We ran DFT-PBEsol on Ga3P2As [P3m1] (+3.6% shear strain between [1-100] and [0001]) and found that its reciprocal of the direction-averaged inverse hole effective mass is 0.169 m₀, its energy relative to the unstrained structure is 3.816 meV/atom and its σ_shear is 1.638 GPa.
When Pb4SeSTe2 [P2/m] is calculated with DFT-PBE (remark: doubtful), the reciprocal of the direction-averaged inverse hole effective mass is 0.107 m₀.
We ran DFT-r2SCAN on InAlN2 [P-6m2] (in the unit cell of ScAlN2) and found that its reciprocal of the direction-averaged inverse hole effective mass is 0.598 m₀.
When InGa4AlN6 [Cm] is calculated with DFT-PBEsol, the reciprocal of the direction-averaged inverse hole effective mass is 0.483 m₀.
When TiSiO4 (titanium orthosilicate) [Pmn21] (in the unit cell of SnSiO4) is calculated with DFT-PBEsol, the reciprocal of the direction-averaged inverse hole effective mass is 1.609 m₀.
When unstrained TiO2 (anatase, I41/amd) is measured, the hole mass is 0.8 m_e. We ran DFT-PBE on TiO2 (titanium(IV) oxide) [P3121] (ε_[0001] = -0.5%, uniaxial) (remark: doubtful) and found that its reciprocal of the direction-averaged inverse hole effective mass is 1.689 m₀.
When Ba3Ti2SnO9 [Cmmm] (at 10 GPa) is calculated with LAK (remark: doubtful), the reciprocal of the direction-averaged inverse hole effective mass is 1.239 m₀.
When CdPO3 [R3] is calculated with DFT-PBEsol (remark: doubtful), the reciprocal of the direction-averaged inverse hole effective mass is 5.319 m₀.
We ran optB88-vdW on LiInCl2 [P4/mmm] and found that its reciprocal of the direction-averaged inverse hole effective mass is 0.802 m₀.
We ran DFT-PBEsol on Ga2AlN3 [P63mc] (-2% (10-10) biaxial strain) and found that its reciprocal of the direction-averaged inverse hole effective mass is 0.597 m₀, its energy relative to the unstrained structure is 11.30 meV/atom and its average in-plane normal stress (+ tensile, − compressive) is -8.193 GPa.
We ran DFT-r2SCAN on KYS2 [R-3m] (+0.5% uniaxial strain along [11-20]) and found that its reciprocal of the direction-averaged inverse hole effective mass is 0.603 m₀, its energy relative to the unstrained structure is 0.147 meV/atom and its uniaxial tensile stress (negative in compression) is 0.412 GPa.
When MgGeSn2N4 [C2] (+3% [001]/[010] shear strain) is calculated with PBE+D3, the reciprocal of the direction-averaged inverse hole effective mass is 0.809 m₀, the energy relative to the unstrained structure is 1.499 meV/atom and the σ_shear is 1.053 GPa.
When InGaAl2N4 [P-6m2] (under 6 GPa) is calculated with DFT-PBEsol, the reciprocal of the direction-averaged inverse hole effective mass is 0.587 m₀.
We ran DFT (LDA) on W2Mo2Se3Te5 [P3m1] and found that its reciprocal of the direction-averaged inverse hole effective mass is 0.730 m₀.
We ran revPBE+D3(BJ) on GaAl2P3 [P3m1] and found that its reciprocal of the direction-averaged inverse hole effective mass is 0.304 m₀.
When Hf3ZrSe8 [C2/m] (+2% (100) biaxial strain) is calculated with r2SCAN+rVV10, the reciprocal of the direction-averaged inverse hole effective mass is 0.553 m₀.